Simulation summary

Calculations on oxygen interstitial near the heterointerface of an amorphous Al2O3 film on amorphous SiO2 (d = 4.7 Å from interface 1 into a-Al2O3, first shell: 2 Al / 1 O (charge +1), 3 Al (charge -2)) with TASK (remark: one site in one model; includes a wider rearrangement of the stack; not converged with the cell's size; its depth differs with its charge; the same calculation in HSE06 missed its lab check) yield an effective correlation energy U (charge 0) of 1.98 eV. Calculations on near-interface O interstitial in the o-Hf0.5Zr0.5O2(100)/a-SiO2 stack (on the amorphous SiO2 side of interface 1 at 1.2 Å, 1 O + 1 Si neighbours in the +2 state and 1 Hf + 1 Si in the -2 state) with DFT-r2SCAN (remark: one site in one model; not converged with the cell's size; the same calculation in HSE06 missed its lab check) yield an effective correlation energy U (charge -1) of -0.46 eV. With DFT-r2SCAN, we obtain for N_O near the Al2O3/Al0.25Ga0.75N(0001) interface (2.9 Å into amorphous Al2O3 from interface 2 (N face, (000-1), of Al0.25Ga0.75N), site bonded to 3 Al) (remark: one site in one model; not converged with the cell's size; its depth differs with its charge; the same calculation in HSE06 missed its lab check) an effective correlation energy U (charge +1) of -1.49 eV. Calculations on N replacing O near the interface of an amorphous SiO2 layer on amorphous InGaZnO4 (interface 1, depth 2.5 Å into a-InGaZnO4, CN(Ga) = 1, CN(In) = 1, CN(Zn) = 1) with HISS (remark: one site in one model; a nearby site is lower; a lower state of another sort isn't counted; includes a wider rearrangement of the stack; not converged with the cell's size; the same calculation in HSE06 missed its lab check) yield an effective correlation energy U (charge +2) of 1.49 eV. With HISS, we obtain for the carbon interstitial (C_i) in the vicinity of the Al2O3–4H-SiC(0001) interface (1.1 Å into amorphous Al2O3 from interface 1 (Si face, (0001), of 4H-SiC), bonded to 1 Al + 2 O at charge +2 and to 3 Al + 1 O at charge -2) (remark: one site in one model; includes a wider rearrangement of the stack; the same calculation in HSE06 missed its lab check) an effective correlation energy U (charge +1) of 0.02 eV. With DFT-HSE06, we obtain for a near-interface O vacancy at SiO2 on fully relaxed Si0.75Ge0.25(001) (3.1 Å from interface 1 in a-SiO2, coordinated by 2 Si) (remark: one site in one model; not converged with the cell's size; this method missed its lab check) an effective correlation energy U (charge +1) of -1.95 eV. With DFT-r2SCAN, we obtain for N replacing O near the interface of an amorphous HfO2 layer on amorphous InGaZn4O7 (distance to interface 2 = 4.0 Å, in a-InGaZn4O7, nearest neighbors 1 × Ga, 2 × Zn) (remark: one site in one model; includes a wider rearrangement of the stack; not converged with the cell's size; an unsure charge correction; the same calculation in HSE06 missed its lab check) an effective correlation energy U (charge +4) of -0.75 eV. With HISS, we obtain for Ga replacing Hf near the interface of an amorphous HfO2 layer on amorphous InGa3Zn2O8 (0.8 Å from interface 2 in a-HfO2, coordinated by 6 O) (remark: one site in one model; involves a charge at which the stack's own anions bond to each other; the same calculation in HSE06 missed its lab check) an effective correlation energy U (charge 0) of -1.35 eV. Calculations on an Al vacancy in the near-interface region of Si3N4 on polar-face Al0.25Ga0.75N (3.2 Å into the Al0.25Ga0.75N from interface 1, the metal face, (0001), of Al0.25Ga0.75N against Si3N4, site bonded to 4 N) with DFT-HSE06 (remark: one site in one model; a nearby site is lower; a lower state of another sort isn't counted; the defect moves or rebonds away from this site; this method missed its lab check) yield an effective correlation energy U (charge -2) of 0.44 eV. Calculations on N_O near the SiO2/Al0.25Ga0.75N heterointerface on the polar faces (5.5 Å into amorphous SiO2 from interface 2 (N face, (000-1), of Al0.25Ga0.75N), site bonded to 2 Si) with DFT-HSE06 (remark: one site in one model; not converged with the cell's size; this method missed its lab check) yield an effective correlation energy U (charge +1) of 1.16 eV. With TASK, we obtain for gallium vacancy near the heterointerface of pseudomorphic Al0.5Ga0.5N grown on GaN(0001) (1.0 Å into GaN from interface 1, Ga-face GaN (0001) / Al0.5Ga0.5N, 4-fold N coordination) (remark: one site in one model; a broken-symmetry spin state; the same calculation in HSE06 missed its lab check) an effective correlation energy U (charge 0) of 0.85 eV. With DFT-HSE06, we obtain for the Ga vacancy (V_Ga) near the Al2O3/Ga-terminated GaAs(001) interface (site 3.2 Å inside GaAs from interface 1, where the upper (001) face of GaAs, terminated by cations, meets Al2O3, with 4 As nearest neighbours) (remark: one site in one model; includes a wider rearrangement of the stack; not converged with the cell's size; this method missed its lab check) an effective correlation energy U (charge -1) of 0.22 eV and an effective correlation energy U (charge -2) of -0.40 eV.